We ran r2SCAN on Ta2NiC2 (I4/mmm) and found that its formation enthalpy is -0.58 eV per atom.
We ran r²SCAN+rVV10 on Hf3Te5 (C2/m) (NM calculation) and found that its formation enthalpy is -0.90 eV per atom.
We ran r²SCAN+U+rVV10 on MnGeTeO6 (P321) and found that its formation enthalpy is -1.67 eV per atom.
When Mn3NiSi4 (P2_1) is calculated with r2SCAN, the formation enthalpy is -0.35 eV per atom.
We ran r²SCAN+U on Mn3Si2O10 (Pnnm) and found that its formation enthalpy is -2.27 eV per atom.
We ran r²SCAN+rVV10 on ZnMnSn2N4 (I-4) and found that its formation enthalpy is -0.17 eV per atom.
We ran r2SCAN on Ti2BC (C2/m) and found that its formation enthalpy is -0.96 eV per atom.
We ran r2SCAN on SrZnSb3 (P21/m) and found that its formation enthalpy is -0.54 eV per atom.